DFT results

- SiO$_2$ on the polar planes of SiC (4H polytype, model 4), C atom (bonded to 4 Si at 1.87 to 1.92 Å; 0.7 Å into the 4H-SiC from the interface at the C face (000-1) of 4H-SiC) in a stack: HSE06 (remark: one small model of the interface) carbon partial atomic charge (IAO scheme, ground state) -1.10 e